Simulation summary

| Formula | Space group | Case | Theory | Remark | Result |
|---|---|---|---|---|---|
| InGaZnO4 | P2/m | Li_Zn–F_O, cation-ordered cell, minimum-energy defect configuration for every charge state | HSE | the supercell may bias an open shell's anisotropy; not checked against measurements | lowest of the three principal elastic dipole components, charge +2, Fermi level pinned to the VBM (positive = lattice dilation) 1.5 eV; middle eigenvalue of the elastic dipole tensor, charge state +2, EF at the valence band maximum (positive for lattice expansion) 5.3 eV; P_max(q = +2, EF = E_VBM), largest eigenvalue of the elastic dipole tensor (positive = expansion) 10.4 eV |
| monoclinic ZrO2 | P21/c | Ir on Zr's site, in its lowest form at each charge | DD-r2SCAN | the spin is unsure; the supercell may bias an open shell's anisotropy; not checked against measurements | lowest of the three principal elastic dipole components, charge +1, Fermi level pinned to the VBM (positive = lattice dilation) -11.8 eV; middle eigenvalue of the elastic dipole tensor, charge state +1, EF at the valence band maximum (positive for lattice expansion) -2.0 eV; P_max(q = +1, EF = E_VBM), largest eigenvalue of the elastic dipole tensor (positive = expansion) 5.4 eV |
| monoclinic HfO2 | P21/c | Si_Hf–N_O, most stable geometry for each charge state | r²SCAN | not checked against measurements | lowest of the three principal elastic dipole components, charge +3, Fermi level pinned to the VBM (positive = lattice dilation) -8.3 eV; middle eigenvalue of the elastic dipole tensor, charge state +3, EF at the valence band maximum (positive for lattice expansion) 0.6 eV; P_max(q = +3, EF = E_VBM), largest eigenvalue of the elastic dipole tensor (positive = expansion) 2.0 eV |
| AlN | - | V_N–P_N, lowest-energy state along the hop path | GGA-PBEsol | a rival form or path lies close; not checked against measurements | lowest of the three principal elastic dipole components, charge +1, Fermi level pinned to the VBM (positive = lattice dilation) 13.9 eV; middle eigenvalue of the elastic dipole tensor, charge state +1, EF at the valence band maximum (positive for lattice expansion) 14.7 eV; P_max(q = +1, EF = E_VBM), largest eigenvalue of the elastic dipole tensor (positive = expansion) 21.0 eV |
| HfZrO4 | Pc | vacancy of O next to a vacancy of O, an ordered alloy, in its lowest form at each charge | DD-r2SCAN | not checked against measurements | lowest principal value of the force dipole tensor at defect charge q = 0 (positive when it dilates the crystal) -9.1 eV; P2 (q = 0), elastic dipole tensor eigenvalue with P1 ≤ P2 ≤ P3 (positive for expansion) -3.8 eV; maximum eigenvalue of the elastic dipole tensor Pij for q = 0 (positive = expansive) -2.8 eV |
| corundum (Al2O3) | - | V_O–Cl_O, most stable geometry for each charge state | r²SCAN | the supercell may bias an open shell's anisotropy; not checked against measurements | lowest principal value of the force dipole tensor at defect charge q = 0 (positive when it dilates the crystal) 16.3 eV; P2 (q = 0), elastic dipole tensor eigenvalue with P1 ≤ P2 ≤ P3 (positive for expansion) 24.4 eV; maximum eigenvalue of the elastic dipole tensor Pij for q = 0 (positive = expansive) 26.0 eV |
| MgO | - | B_Mg, most stable geometry for each charge state | r²SCAN | not checked against measurements | lowest of the three principal elastic dipole components, charge +1, Fermi level pinned to the VBM (positive = lattice dilation) 1.3 eV; middle eigenvalue of the elastic dipole tensor, charge state +1, EF at the valence band maximum (positive for lattice expansion) 1.3 eV; P_max(q = +1, EF = E_VBM), largest eigenvalue of the elastic dipole tensor (positive = expansion) 7.6 eV |
| β-Ga2O3 | C2/m | Ge on Ga's site next to interstitial O, in its lowest form at each charge | HSE | not checked against measurements | lowest of the three principal elastic dipole components, charge -1, Fermi level pinned to the VBM (positive = lattice dilation) 7.7 eV; middle eigenvalue of the elastic dipole tensor, charge state -1, EF at the valence band maximum (positive for lattice expansion) 14.9 eV; P_max(q = -1, EF = E_VBM), largest eigenvalue of the elastic dipole tensor (positive = expansion) 15.7 eV |
| wurtzite GaN | P63mc | Mn on Ga's site, in its lowest form at each charge | HSE | not checked against measurements | lowest principal value of the force dipole tensor at defect charge q = 0 (positive when it dilates the crystal) -2.1 eV; P2 (q = 0), elastic dipole tensor eigenvalue with P1 ≤ P2 ≤ P3 (positive for expansion) 3.3 eV; maximum eigenvalue of the elastic dipole tensor Pij for q = 0 (positive = expansive) 4.1 eV |
| α-quartz SiO2 | P3221 | vanadium (V, which isn't a vacancy) on Si's site, in its lowest form at each charge | DD-r2SCAN | the supercell may bias an open shell's anisotropy; not checked against measurements | lowest principal value of the force dipole tensor at defect charge q = 0 (positive when it dilates the crystal) 0.2 eV; P2 (q = 0), elastic dipole tensor eigenvalue with P1 ≤ P2 ≤ P3 (positive for expansion) 1.1 eV; maximum eigenvalue of the elastic dipole tensor Pij for q = 0 (positive = expansive) 5.7 eV |
| GaAs | - | Sn_As, most stable geometry for each charge state | HSE | - | lowest principal value of the force dipole tensor at defect charge q = 0 (positive when it dilates the crystal) 2.1 eV; P2 (q = 0), elastic dipole tensor eigenvalue with P1 ≤ P2 ≤ P3 (positive for expansion) 7.8 eV; maximum eigenvalue of the elastic dipole tensor Pij for q = 0 (positive = expansive) 7.8 eV |
| zircon-type HfSiO4 | - | V_Si–V_O, most stable geometry for each charge state | DD-r2SCAN | the supercell may bias an open shell's anisotropy; not checked against measurements | lowest of the three principal elastic dipole components, charge -3, Fermi level pinned to the VBM (positive = lattice dilation) 9.3 eV; middle eigenvalue of the elastic dipole tensor, charge state -3, EF at the valence band maximum (positive for lattice expansion) 10.3 eV; P_max(q = -3, EF = E_VBM), largest eigenvalue of the elastic dipole tensor (positive = expansion) 19.5 eV |
| c-BN | - | V_N–C_B, most stable geometry for each charge state | DD-r2SCAN | the pair may not be bound; not checked against measurements | lowest of the three principal elastic dipole components, charge +2, Fermi level pinned to the VBM (positive = lattice dilation) -2.2 eV; middle eigenvalue of the elastic dipole tensor, charge state +2, EF at the valence band maximum (positive for lattice expansion) 0.2 eV; P_max(q = +2, EF = E_VBM), largest eigenvalue of the elastic dipole tensor (positive = expansion) 0.2 eV |
| Si | - | H_i, most stable geometry for each charge state | DD-r2SCAN | - | lowest of the three principal elastic dipole components, charge -1, Fermi level pinned to the VBM (positive = lattice dilation) -1.1 eV; middle eigenvalue of the elastic dipole tensor, charge state -1, EF at the valence band maximum (positive for lattice expansion) 1.0 eV; P_max(q = -1, EF = E_VBM), largest eigenvalue of the elastic dipole tensor (positive = expansion) 1.0 eV |
| 4H-SiC | - | H_i–Al_Si, most stable geometry for each charge state | HSE | the pair may not be bound; not checked against measurements | lowest of the three principal elastic dipole components, charge -2, Fermi level pinned to the VBM (positive = lattice dilation) 5.6 eV; middle eigenvalue of the elastic dipole tensor, charge state -2, EF at the valence band maximum (positive for lattice expansion) 6.5 eV; P_max(q = -2, EF = E_VBM), largest eigenvalue of the elastic dipole tensor (positive = expansion) 16.8 eV |
| wurtzite ZnO | P63mc | vacancy of Zn, in its lowest form at each charge | r²SCAN | not checked against measurements | lowest of the three principal elastic dipole components, charge -2, Fermi level pinned to the VBM (positive = lattice dilation) -0.4 eV; middle eigenvalue of the elastic dipole tensor, charge state -2, EF at the valence band maximum (positive for lattice expansion) 0.1 eV; P_max(q = -2, EF = E_VBM), largest eigenvalue of the elastic dipole tensor (positive = expansion) 0.1 eV |